## amorphous indium gallium oxide with an atomic In:Ga ratio of 3:1, In atom (bonded to 5 O at 2.08 to 2.55 Å), melt-quench model no. 1, without defects
HSE06 on r²SCAN geometries results
remark: such values missed their lab check, which had only other elements; a learned potential made the glass
¹¹⁵In NQCC (C_Q): -304 MHz

## amorphous InGaZnO4 quenched at 270 K/ps, In atom (bonded to 5 O at 2.04 to 2.25 Å), melt-quench model no. 3, without defects
r2SCAN results
remark: such values missed their lab check, which had only other elements; a learned potential made the glass
¹¹⁵In NQCC (C_Q): -214 MHz
asymmetry parameter η of the electric field gradient tensor: 0.45

## a-In–Ga–Zn–O with cation ratio In:Ga:Zn = 1:1:2, In atom (with a share of the trapped electrons; neighbours O at 2.16, 2.23, 2.34 and 2.62 Å; nearest metal Zn at 2.73 Å; 3.13 Å from the defect) at interstitial H (charge -1; as a hydroxyl; nearest metals Zn at 2.4 Å, Ga at 2.6 Å, Ga at 2.7 Å, Zn at 3.0 Å and Ga at 3.0 Å)
HSE06 on r²SCAN geometries results
remark: such values missed their lab check, which had only other elements; a learned potential made the glass; metals trap two of the electrons, and in HSE06 such forms are almost never as stable as charge +1
¹¹⁵In NQCC (C_Q): -430 MHz
asymmetry parameter η of the electric field gradient tensor: 0.29

## a-In–Ga–Zn–O with cation ratio In:Ga:Zn = 2:1:1, In atom (bonded to 6 O at 2.07 to 2.32 Å), melt-quench model no. 3, without defects
HSE06 on r²SCAN geometries results
remark: such values missed their lab check, which had only other elements; a learned potential made the glass
¹¹⁵In NQCC (C_Q): -223 MHz

## amorphous In-Ga-Zn oxide (In:Ga:Zn = 10:1:1), In atom (bonded to 5 O; 3.24 Å from the defect) at an O vacancy holding two H (charge +2; as one H on metal and a hydroxyl; the missing O was bonded to 4 In; nearest metals In at 2.1 Å, In at 2.2 Å, In at 2.3 Å, In at 2.3 Å and In at 3.4 Å)
HSE06 on r²SCAN geometries results
remark: such values missed their lab check, which had only other elements; a learned potential made the glass; the sign means little, as η is near 1
¹¹⁵In NQCC (C_Q): 202 MHz

## a-In–Ga–Zn–O with cation ratio In:Ga:Zn = 3:1:1, In atom (bonded to 5 O; 3.97 Å from the defect) at interstitial H (charge +1; as a hydroxyl; nearest metals In at 2.5 Å, In at 2.8 Å, In at 2.9 Å, In at 3.1 Å and In at 3.1 Å)
r2SCAN results
remark: such values missed their lab check, which had only other elements; a learned potential made the glass
¹¹⁵In NQCC (C_Q): 260 MHz
asymmetry parameter η of the electric field gradient tensor: 0.47

## a-In–Ga–Zn–O with cation ratio In:Ga:Zn = 5:1:6, In atom (bonded to 5 O at 2.09 to 2.31 Å), melt-quench model no. 2, without defects
r2SCAN results
remark: such values missed their lab check, which had only other elements; a learned potential made the glass
¹¹⁵In NQCC (C_Q): 336 MHz
asymmetry parameter η of the electric field gradient tensor: 0.42

## amorphous In-Ga-Zn oxide (In:Ga:Zn = 5:1:3), In atom (bonded to 5 O; 3.42 Å from the defect) at an O vacancy (charge +2; the missing O was bonded to 3 In and 1 Ga; nearest metals In at 2.3 Å, In at 2.3 Å, Ga at 2.5 Å, In at 2.6 Å and In at 3.4 Å)
HSE06 on r²SCAN geometries results
remark: such values missed their lab check, which had only other elements; a learned potential made the glass
¹¹⁵In NQCC (C_Q): -397 MHz

## a-In–Ga–Zn–O with cation ratio In:Ga:Zn = 4:2:3, In atom (bonded to 5 O at 1.99 to 2.31 Å), melt-quench model no. 5, without defects
r²SCAN with semicore states results
remark: such values missed their lab check, which had only other elements; a learned potential made the glass
¹¹⁵In NQCC (C_Q): -234 MHz

## a-In–Ga–Zn–O with cation ratio In:Ga:Zn = 4:1:1, In atom (bonded to 6 O; 3.27 Å from the defect) at interstitial H (charge -1; as H on metal; nearest metals In at 1.8 Å, In at 1.9 Å, Zn at 3.1 Å, In at 3.3 Å and Ga at 3.3 Å)
HSE06 on r²SCAN geometries results
remark: such values missed their lab check, which had only other elements; a learned potential made the glass; usually not the lowest form at this charge
¹¹⁵In NQCC (C_Q): -122 MHz

## amorphous In-Ga oxide (In:Ga = 1:1), In atom (bonded to 5 O at 2.08 to 2.23 Å), defect-free, quenched sample 2
r²SCAN with semicore states results
remark: such values missed their lab check, which had only other elements; a learned potential made the glass
¹¹⁵In NQCC (C_Q): -235 MHz

## In2O3 with an amorphous structure, In atom (bonded to 6 O at 2.11 to 2.30 Å), melt-quench model no. 3, without defects
r2SCAN results
remark: such values missed their lab check, which had only other elements; a learned potential made the glass; the sign means little, as η is near 1
¹¹⁵In NQCC (C_Q): -163 MHz
asymmetry parameter η of the electric field gradient tensor: 0.94

## a-In–Ga–Zn–O with cation ratio In:Ga:Zn = 2:2:1, In atom (bonded to 5 O at 2.07 to 2.18 Å), melt-quench model no. 6, without defects
r2SCAN results
remark: such values missed their lab check, which had only other elements; a learned potential made the glass
¹¹⁵In NQCC (C_Q): 250 MHz
asymmetry parameter η of the electric field gradient tensor: 0.54

## amorphous indium gallium oxide with an atomic In:Ga ratio of 2:1, In atom (bonded to 6 O; 2.75 Å from the defect) at interstitial H (charge +1; as a hydroxyl; nearest metals In at 2.5 Å, In at 2.6 Å, Ga at 2.6 Å, In at 2.6 Å and In at 2.7 Å)
LAK on r²SCAN geometries results
remark: such values missed their lab check, which had only other elements; a learned potential made the glass
¹¹⁵In NQCC (C_Q): -53 MHz

## a-In–Ga–Zn–O with cation ratio In:Ga:Zn = 3:1:2, In atom (bonded to 5 O and 1 H; to 6 O without the defect; 2.02 Å from the defect) at an O vacancy holding one H (charge +1; as H on metal; the missing O was bonded to 3 In; nearest metals In at 2.0 Å, In at 2.0 Å, In at 2.2 Å, Ga at 3.5 Å and Zn at 3.7 Å)
HSE06 on r²SCAN geometries results
remark: such values missed their lab check, which had only other elements; a learned potential made the glass; the sign means little, as η is near 1
¹¹⁵In NQCC (C_Q): 122 MHz